[Meep, on r2SCAN] MnAl2Si [P42/mnm], gap: own, wavelength: 365, period: 100, width: 30, height: 250 (remark: a lower bound): wire-grid extinction ratio at 365 nm = 66.2 dB
[Meep, on PBEsol] YSc2Rh [Pnma], gap: HSE06, wavelength: 365, period: 100, width: 30, height: 150: wire-grid extinction ratio at 365 nm = 30.3 dB, wire-grid transmittance at 365 nm = 66 %